Calculations on monoclinic (P21/c) Hf0.5Zr0.5O2 with Sc on 3.12% of the cation sites and H on 1.56% of the anion sites (stress-free, one quasi-random Zr16Hf15ScO63H cell) with r2SCAN+rVV10 yield a mean BEC of Sc of 3.91 e, a mean BEC of Hf of 5.16 e, a mean BEC of Zr of 5.24 e, a mean BEC of O of -2.61 e and a mean BEC of H of -0.90 e.